T-phase (P4mm) PbZr0.5Ti0.5O3 (001) layer between two grounded Ir (001) contacts, 17 cation planes thick, ending in PbO, ordered alloy, fcc Ir strained to fit the film, abrupt single-domain model
functional: TASK on r²SCAN+rVV10 geometries
remark: not checked against measurements
internal electric field along the film normal (positive along the polarization): 0.2 MV/cm

a shorted capacitor of wurtzite Al0.67Sc0.33N (0001) on Mo(110) and under Al(111), 8 cation planes thick, ordered alloy with zigzag chains of the rarer cation, bcc Mo and fcc Al strained to fit the film, abrupt single-domain model, polarized toward the top interface
functional: r²SCAN+rVV10
remark: not checked against measurements
internal electric field along the film normal (positive along the polarization): 0.5 MV/cm

short-circuited Cu(110)/Pca2_1-Hf0.5Zr0.5O2(001)/Cu(110) heterostructure, ferroelectric: ordered alloy, 8 cation layers, single domain, electrodes: FCC Cu strained to the ferroelectric, interfaces: abrupt, polarization reference: cubic fluorite
functional: LDA on r²SCAN+rVV10 geometries
remark: not checked against measurements
internal electric field along the film normal (positive along the polarization): 2.4 MV/cm

zero-bias junction of FE Hf0.5Zr0.5O2(001) (Pca2_1) with Ti-terminated TiN(111) on both sides, single-domain ordered alloy with 8 cation layers, abrupt contacts to rock-salt TiN strained to the film's lattice, zero of polarization at cubic fluorite, polarized toward the top contact, where 1/2 H is added per outermost cation
functional: RPBE on r²SCAN+rVV10 geometries
remark: not checked against measurements
internal electric field along the film normal (positive along the polarization): 2.6 MV/cm

wurtzite Al0.67Sc0.33N(0001) thin-film capacitor with its top and bottom Mo(110) electrodes shorted together, 8 cation planes thick, ordered alloy with zigzag chains of the rarer cation, at -2% biaxial strain, bcc Mo strained to fit the film, abrupt single-domain model
functional: LDA on r²SCAN+rVV10 geometries
remark: not checked against measurements; the electrode is strained by up to 6.3%
internal electric field along the film normal (positive along the polarization): 3.2 MV/cm